Simulation summary

PBEsol+D4 gives AlInGaBAs$_{4}$ (Pm) (remark: doubtful: the gap is so narrow that the bands may be inverted) a hole eff. mass (directional harmonic avg.) of 0.112 m₀.

PBEsol predicts that LiNbO3-type LiTaO$_{3}$ (under uniaxial strain of +3% in the [0001] direction) has a calculated energy gap of 3.7 eV. In the lab, unstrained LiTaO3 (R3c) shows a band gap of 4.7 eV.

vdW-DF3-opt1 gives ordered Hf$_{1.5}$Zr$_{0.5}$Sn (P-4m2) (remark: doubtful: it includes the strain energy of another functional's geometry) a formation energy of -0.4 eV/atom.

r2SCAN predicts that AgCu2AuSn2 (I4mm) has an a-axis lattice constant of 4.158 angstrom, a cell length c of 12.63 angstrom, a volumetric mass density of 10.18 g/cm^3, a mean nearest-neighbour distance of 2.694 angstrom and a shortest Ag–neighbor distance in the first coordination shell of 2.650 angstrom.